DFT results

[RPBE] MgZn (P63/mmc), neutral Zn vacancy, 36-atom cell, Zn-rich (remark: doubtful: it includes the strain energy of another functional's geometry): defect formation energy = 0.3 eV